DFT results

When PuLa3K4O8 [R-3m, #166] is calculated with r2SCAN, the closest Pu–O contact distance is 2.40 Å, the closest La–O contact distance is 2.44 Å and the closest K–O contact distance is 2.85 Å. We ran r2SCAN on SrSiB2O6 [R-3, #148] and found that its volume is 10.2 A^3/atom. We ran r2SCAN on BaPdIn4 [Cmcm] and found that its volume is 26.1 A^3/atom. We ran r2SCAN on ZnNbTiHf [P4mm, #99] (remark: metallic, and in good metals electrons carry most of the heat) and found that its electronic thermal conductivity at room temperature from the Wiedemann–Franz law (PBEsol) is 18 W/(m K), its K/G is 3.75, its longitudinal speed of sound is 4.09 km/s, its shear-wave speed cs is 1.81 km/s, its average sound velocity is 2.05 km/s, its Debye temperature (ΘD) is 233 K and its amorphous limit of the lattice thermal conductivity is 0.63 W/(m K). We ran r2SCAN+rVV10 on La2GaSb4 [P-4m2] and found that its Fermi-level DOS including spin-orbit effects is 0.27 per eV per atom. When Nb2Co2Al [P4/mbm] is calculated with r2SCAN, the mean Nb Bader volume is 14.2 Å^3, the mean Co Bader volume is 15.8 Å^3 and the mean Al Bader volume is 12.5 Å^3. We ran r2SCAN on Np2LiF8 [C2/m, #12] and found that its magnetic moment per atom is 0.64 μB per atom. We ran r2SCAN+rVV10 on TlFeUSe3 [Cmcm] and found that its abs(m_spin) on Fe (SOC) is 3.12 Bohr magnetons, its abs(m_spin) on U (SOC) is 2.06 Bohr magnetons and its net μ_spin (SOC) is 1.10 μB per formula unit. When Bi3AsTe3S3 [R3m, #160] is calculated with r2SCAN+rVV10, the mh (∥ ab) is 0.41 m_0 and the hole eff. mass (c direction) is 1.4 m_0. We ran r2SCAN on LaCa4S5 [I4/mmm, #139] and found that its electric field gradient Vzz at La is 3.71 ×10²¹ V/m², its electric field gradient asymmetry η at the lanthanum nucleus is 0.00, its La quadrupolar coupling constant CQ (absolute value) is 18.5 MHz and its La NQR frequency ν_NQR (highest line) is 3.96 MHz. When Sn2AgCaSe4 [P2/m, #10] is calculated with r2SCAN+rVV10, the interband ε2 at 0.5 eV is 11, the interband ε2 at 0.75 eV is 15, the interband ε2 at 1 eV is 6.3, the interband ε2 at 1.25 eV is 1.9, the interband ε2 at 1.5 eV is 4.8 and the interband ε2 at 2 eV is 5.7. We ran r2SCAN+rVV10 on ThAuTlTe3 [Cmcm, #63] and found that its me* (DOS) is 2.4 m_0, its effective DOS Nc (T = 300 K) is 9.5e+19 cm⁻³, its energy separation between the two lowest conduction bands is 0.00 eV, its valence-band hole effective mass is 0.81 m_0, its hole density-of-states effective mass is 1.6 m_0 and its valence-band effective DOS at room temperature is 5e+19 cm⁻³. When C6H8N4S [C2/c] is calculated with r2SCAN+rVV10, the electric field gradient Vzz at S is 21.3 ×10²¹ V/m², the electric field gradient asymmetry η at the sulfur nucleus is 0.65, the S quadrupolar coupling constant CQ (absolute value) is 35.8 MHz and the S NQR frequency ν_NQR (highest line) is 19.1 MHz. When Pb3CuZr5 [P6_3/mcm, #193] is calculated with r2SCAN, the plasma frequency is 2.69 eV, the vF,rms is 2.95 ×10⁵ m/s, the interconnect figure of merit ρλ is 21.4 ×10⁻¹⁶ Ω m², the plasma frequency along the direction where it is lowest is 1.67 eV, the Drude plasma energy (maximum over directions) is 4.01 eV and the best-axis ρλ is 10.4 ×10⁻¹⁶ Ω m². When Al3InAu4Sr2 [P-4m2, #115] is calculated with r2SCAN, the volume is 22.1 A^3/atom. When CuV2P4O14 [P2_1/c, #14] is calculated with r2SCAN+U, the electric field gradient Vzz at Cu is -8.70 ×10²¹ V/m², the electric field gradient asymmetry η at the copper nucleus is 0.13, the Cu quadrupolar coupling constant CQ (absolute value) is 46.3 MHz, the Cu NQR frequency ν_NQR (highest line) is 23.2 MHz, the electric field gradient Vzz at V is -7.97 ×10²¹ V/m² and the electric field gradient asymmetry η at the vanadium nucleus is 0.26. When La4PdGa12 [Im-3m] is calculated with r2SCAN, the interband ε2 at 3 eV is 12 and the interband ε2 at 5 eV is 8.1. When AuPtNaO4 [Imma, #74] is calculated with HSE06, the calculated minimum direct band gap is 0.90 eV, the calculated Eg^SOC is 0.83 eV and the calculated minimum vertical band gap in the presence of SOC is 0.94 eV. When Pt3Ni4V2 [P-1, #2] is calculated with r2SCAN, the Js is 0.10 T and the spin polarization at the Fermi level is -29 %. We ran r2SCAN on SnGa4Zn [C2/m, #12] and found that its plasma frequency is 6.26 eV, its vF,rms is 9.13 ×10⁵ m/s, its interconnect figure of merit ρλ is 12.1 ×10⁻¹⁶ Ω m², its plasma frequency along the direction where it is lowest is 5.42 eV, its Drude plasma energy (maximum over directions) is 6.71 eV and its best-axis ρλ is 11.0 ×10⁻¹⁶ Ω m². We ran r2SCAN on Ni9ScLa2 [R-3m, #166] and found that its Sc quadrupolar coupling constant CQ (absolute value) is 22.7 MHz and its Sc NQR frequency ν_NQR (highest line) is 4.87 MHz. We ran r2SCAN on AuBaO2 [P6_3/mmc, #194] and found that its mean Ba Bader volume is 25.8 Å^3, its mean Au Bader volume is 34.8 Å^3 and its mean O Bader volume is 16.4 Å^3. We ran r2SCAN on Pt2ScB [P6_222, #180] (remark: metallic, and in good metals electrons carry most of the heat) and found that its K/G is 3.61, its longitudinal speed of sound is 4.60 km/s, its shear-wave speed cs is 2.07 km/s, its average sound velocity is 2.33 km/s, its Debye temperature (ΘD) is 281 K and its amorphous limit of the lattice thermal conductivity is 0.80 W/(m K). We ran r2SCAN on AlPd5Si [P4/mmm, #123] (remark: metallic, and in good metals electrons carry most of the heat) and found that its Wiedemann–Franz electronic thermal conductivity at room temperature is 63 W/(m K), its K/G is 2.69, its longitudinal speed of sound is 5.37 km/s, its shear-wave speed cs is 2.68 km/s, its average sound velocity is 3.00 km/s, its Debye temperature (ΘD) is 364 K and its amorphous limit of the lattice thermal conductivity is 0.99 W/(m K). We ran r2SCAN shifted to the HSE06 gap on Cr2MnGeS6 [R3, #146] and found that its ordinary-ray index of refraction at a wavelength of 589 nm is 3.18 and its refractive index for 589 nm light polarised parallel to the c-axis is 3.39. We ran r2SCAN+rVV10 on MgAg2SiSe4 [I-42m, #121] and found that its mean atoms-in-molecules (AIM) charge on Ag is 0.32 e, its mean atoms-in-molecules (AIM) charge on Mg is 1.65 e, its mean atoms-in-molecules (AIM) charge on Si is 2.21 e and its mean atoms-in-molecules (AIM) charge on Se is -1.13 e. When Sc4Rh2Cu [R-3m] is calculated with r2SCAN, the elastic stiffness constant C11 is 151 GPa, the elastic stiffness constant C12 is 84.7 GPa, the elastic stiffness constant C13 is 86.1 GPa, the elastic stiffness constant C33 is 140 GPa, the elastic stiffness constant C44 is 47.9 GPa and the elastic stiffness constant C14 is 14.5 GPa. We ran r2SCAN on Ga4AuPd3Ca2 [P-4m2, #115] and found that its interband ε2 at 3 eV is 3.8 and its interband ε2 at 5 eV is 5.5. We ran r2SCAN on Ti5CN4 [Immm] and found that its mean atoms-in-molecules (AIM) charge on Ti is 1.84 e, its mean atoms-in-molecules (AIM) charge on C is -1.94 e and its mean atoms-in-molecules (AIM) charge on N is -1.81 e. We ran r2SCAN+rVV10 on HgSr2Li3Sb4 [P-4m2, #115] and found that its Re εr at 633 nm wavelength is 6.8 and its optical dielectric constant (imaginary part, 633 nm) is 7.3. We ran r2SCAN on AuPtCaGe2 [P4/nmm, #129] and found that its ρλ along the worst axis is 18.9 ×10⁻¹⁶ Ω m². When the 119Sn Mössbauer spectrum of BaMgAlSn2 [I-4m2] is calculated with r2SCAN, the Sn IS vs. CaSnO3 or SnO2 is 2.10 mm/s, the QS(Sn) is 1.61 mm/s, the electric field gradient Vzz at Sn is -18.1 ×10²¹ V/m² and the electric field gradient asymmetry η at the tin nucleus is 0.68.